DFT results

[the Boltzmann equation for a metal (on r²SCAN's electron-phonon coupling, with PBEsol's spin-orbit correction)] V2WRe in No. 225, spin-orbit: if heavy: intrinsic (phonon-limited) resistivity ρ at 300 K = 4.84 μΩ cm, electrical resistivity due to phonon scattering at 300 K in the direction of highest conductivity (r²SCAN plus any spin-orbit coupling correction) = 4.84 μΩ cm, ratio of worst-direction to best-direction resistivity in r2SCAN, after any SOC correction = 1.00, conduction-electron mean free path at 300 K calculated with r2SCAN plus any correction for spin-orbit interaction = 21.9 nm, electron Drude lifetime τ_D at T = 300 K from r2SCAN, with spin–orbit correction if any = 24.4 fs, 300 K resistivity of 8-nm-wide square nanowires from r2SCAN, corrected for spin-orbit interaction where applicable = 19.4 μΩ cm
[Boltzmann equation in r²SCAN+rVV10] KTlGa2Te3 in No. 12: off-diagonal share of the lattice thermal conductivity at 300 K from r2SCAN Boltzmann transport = 23.36 %, max-to-min anisotropy ratio of the phonon thermal conductivity at 300 K from r²SCAN BTE calculations = 1.58, lowest directional κ_L at 300 K (r2SCAN, phonon BTE) = 0.46 W/(m·K), average phonon linewidth-to-frequency ratio at 300 K from the Boltzmann transport equation with r2SCAN = 4.77 %, r²SCAN+rVV10 κ_l,avg at T = 300 K = 0.60 W/(m·K)
[DFT (r2SCAN)] Cu4Ga3 in R3m: shear modulus of elasticity = 21 GPa, Young modulus = 59.5 GPa
[r²SCAN+rVV10] PaNb3O10 in No. 191: V/N = 13.3 Å3/atom
[r²SCAN+rVV10] Be3P2Se2 in No. 141: ρ = 3.56 g/cm3, formation energy with respect to competing phases = 38 meV/atom, crystal binding energy relative to isolated atoms = 4.12 eV per atom
[DFT (r2SCAN)] Zr6C5N in No. 12: net magnetic moment μ = 0.00 μB per atom
[DFT (r2SCAN)] Rb2Co2PtTe6 in No. 162: ΔH_f = -0.49 eV per atom
[the bands' velocities (r²SCAN, with PBEsol's spin-orbit correction)] Sc3As2Te in No. 164, spin-orbit: if heavy: Drude plasma frequency calculated with r2SCAN = 3.22 eV